| crystal | symmetry | system | measured | method | remark | E_form [eV/atom] |
|---|---|---|---|---|---|---|
| TiOBr | Pmmn | sheet, 1 layer | - | DFT-LDA | - | -2.52 |
| In4Ga2TeSe5 | Cm | sheet, 1 layer | - | optB88-vdW | - | -0.45 |
| ordered Hf0.25Zr0.75Si0.75Ge0.25 | No. 6 | - | - | SCAN | doubtful: it includes the strain energy of another functional's geometry | -0.90 |
| Mn2Fe3 | No. 12 | - | - | DFT (PBEsol) | doubtful: it includes the strain energy of another functional's geometry | 0.05 |
| ordered Al0.75In0.25P0.5As0.25Sb0.25 | No. 25 | - | - | DFT (PBEsol) | - | -0.32 |
| GeSi5 | P21/m | - | - | PET-MAD-S 1.6 (machine-learned potential) | - | 0.00 |
| Fe3Sn | No. 225 | - | - | DFT (PBEsol) | - | 0.06 |
| 2H-tin disulfide | - | atomically thin sheet, 1 layer thick | - | optB88-vdW | doubtful: it includes the strain energy of another functional's geometry | -0.44 |
| SnPbSeS | No. 119 | - | - | DFT (PBE) | doubtful: it includes the strain energy of another functional's geometry | -0.46 |
| In5As3Sb2 | Cm | - | - | MACE-MPA-0 (machine-learned potential) | - | -0.18 |
| VAlBi | No. 151 | - | - | vdW-DF-cx | - | 0.24 |
| orthorhombic PdS2 | Pbca | - | formation enthalpy = -19.4 kcal/mol (298 K) | rev-vdW-DF2 | - | -0.38 |